DFT results

Crystal	Space group	Case	Theory	Remark	DOS within ~0.4 eV of EF [states/eV per atom]
monoclinic TiHf2TaSe8	#12	-	HSE06+D3(BJ)	-	0.272
CaAg2Zn2	I4/mmm	In substituting for Ag, 1 in 10	DFT-LDA	-	0.443
orthorhombic SnW2MoS8	#25	substitutional I impurity at the S site (next to 1 Mo and 2 W), 1 out of 16	vdW-DF-cx	-	0.274
monoclinic TaZrS4	#10	-	r2SCAN meta-GGA	-	0.376
tetragonal Ca2Mg3Y	#123	substitutional Cd impurity at the Mg site (14-fold site), 1 out of 12	GAM	-	0.899
4Hc-TaSe2	P63mc	Ti substituting for Ta (site 1 of 2), 1 in 16	optPBE-vdW	doubtful: the cells may differ in a second way, such as a distortion that only some of them made, so their differences needn't come from the stated change	0.634
tetragonal Nb2Ir9Rh	#123	substitutional Au impurity at the Ir site (site 2 of 4), x_Au = 11.1%	optB86b-vdW	-	0.877
tetragonal Ti3NbPt12	#123	neutral Pt antisite on the Ti site (site 1 of 2), periodic cell with 32 atoms	DFT (PBEsol)	-	0.625